DFT results

[PET-MAD (a learned potential)] Ge hopping along Si³⁺-O-Si⁴⁺ at a Si(110)/SiO2 interface, model G (across 7: Si-O-Si 130°) at -4.0% strain: formation energy relative to the atom in crystalline Si = 3.09 eV, energy change in the hop = 0.200 eV
[PET-MAD (a learned potential)] Pb hopping along Si⁰-Ge(for Si³⁺)-O at a Si(001)/SiO2 interface, model A (entry 1: Si-Si 2.39 Å, Si-O-Si 118°) at +5.0% strain: formation energy relative to the atom in crystalline Si = 1.85 eV, energy change in the hop = -0.414 eV
[HSE06] -2.4%-strained Si(111)/SiO2 interface model A with K migrating across site 8 on the Si³⁺–O–Si⁴⁺ path (θ(Si–O–Si) = 133°): formation energy relative to the atom in crystalline Si = -4.06 eV, migration barrier = 0.0866 eV
[LDA (CP2K, unrelaxed, minimal basis)] Σ17(410) grain boundary in copper containing an interstitial sulfur impurity at site 1: specific resistance = 0.6443 fΩ m²